Simulation summary

Within PBEsol, HfZr₃Ti₃Sn intermetallic in P3m1, #156 is found to have an electronic density of states near the Fermi level (within about 0.4 eV) of 1.119 states/eV per atom.

HfTiNi₂Cu₂In₂ in I4̄, #82 was studied in BEEF-vdW, where its electronic density of states near the Fermi level (within about 0.4 eV) equals 0.619 states/eV per atom.

NbW₃Se₇Te in P3m1, #156 was studied in r2SCAN, where its electronic density of states near the Fermi level (within about 0.4 eV) equals 0.250 states/eV per atom.

Within PBEsol, CrPd₉Ag₂ intermetallic in P4/mmm, #123 (spin-unpolarized) is found to have an electronic density of states near the Fermi level (within about 0.4 eV) of 1.275 states/eV per atom and a ΔE vs. ferromagnetic start of 498.7 meV per Cr atom.

TaMnCoRh intermetallic in I4̄m2, #119 was studied in PBEsol, where its electronic density of states near the Fermi level (within about 0.4 eV) equals 1.032 states/eV per atom, its G_VRH equals 101.7 GPa, its aggregate Young's modulus Y (VRH) equals 264.8 GPa, its ω_max(Γ) of the simulation cell equals 239.8 cm-1, its largest local magnetic moment (spin contribution) equals 2.202 μ_B and its ν (Hill average) equals 0.301.

Within PBEsol, HfTi2Zn2Al2 in C2/m (+0.75% biaxial strain in the (001) plane) is found to have an electronic density of states near the Fermi level (within about 0.4 eV) of 0.753 states/eV per atom, a ΔE vs. the undeformed cell of 1.244 meV atom⁻¹ and a mean biaxial stress (tension positive) of 1.590 GPa.

Within HSE06, Al3Sb2As in Cmcm (-1.2% uniaxial strain along [001]) is found to have an electronic density of states near the Fermi level (within about 0.4 eV) of 0.228 states/eV per atom.

Within LAK, Sn3Si3P8 in Pm is found to have an electronic density of states near the Fermi level (within about 0.4 eV) of 0.100 states/eV per atom.

Within PBEsol+U+SOC, triuranium octoxide in P3̄1m, #162 (remark: doubtful) is found to have an electronic density of states near the Fermi level (within about 0.4 eV) of 0.306 states/eV per atom.

Within r2SCAN, ordered Hf₀.₅Ti₀.₅Ag₅ in I4/mmm, #139 (-1% strain applied along the [001] axis) is found to have an electronic density of states near the Fermi level (within about 0.4 eV) of 0.550 states/eV per atom, a ΔE vs. the undeformed cell of 0.215 meV atom⁻¹ and a uniaxial stress σ (positive in tension) of -0.542 GPa.

NbNi₂ intermetallic in P6₃/mmc, #194 (under biaxial strain of -3% in the (0001) plane, other dimensions fixed) was studied in PBEsol, where its electronic density of states near the Fermi level (within about 0.4 eV) equals 1.252 states/eV per atom, its ΔE vs. the undeformed cell equals 42.91 meV atom⁻¹ and its mean biaxial stress (tension positive) equals -19.27 GPa.

Cr₂Al intermetallic in P3̄m1, #164 (↑↑ spin arrangement) was studied in HSE06, where its electronic density of states near the Fermi level (within about 0.4 eV) equals 0.389 states/eV per atom and its largest local magnetic moment (spin contribution) equals 0.000 μ_B. As measured, Cr2Al (I4/mmm) has an ordered moment of 0.95 μB (for Cr).

Within PBEsol, WNi2Si3 in Pmc21 (+0.75% biaxial strain in the (100) plane) is found to have an electronic density of states near the Fermi level (within about 0.4 eV) of 0.258 states/eV per atom, a ΔE vs. the undeformed cell of 1.223 meV atom⁻¹ and a mean biaxial stress (tension positive) of 2.020 GPa.

MoWTl₂O₈ (molybdenum tungsten thallium oxide) in Cmmm, #65 was studied in r2SCAN, where its electronic density of states near the Fermi level (within about 0.4 eV) equals 0.293 states/eV per atom and its total energy with respect to the Immm-ordered phase equals 2.920 meV atom⁻¹.

Within r2SCAN, Ni₂GaS₄ (nickel gallium sulfide) in Fd3̄m, #227 is found to have an electronic density of states near the Fermi level (within about 0.4 eV) of 0.712 states/eV per atom, a G_VRH of 33.46 GPa, an aggregate Young's modulus Y (VRH) of 90.75 GPa, a c11 of 125.5 GPa, a c12 of 95.01 GPa and a c44 of 56.21 GPa.

La₂GaAl₂Sn intermetallic in P6̄m2, #187 (P6̄m2 ordering, 25% unlike pairs) was studied in r2SCAN, where its electronic density of states near the Fermi level (within about 0.4 eV) equals 0.419 states/eV per atom.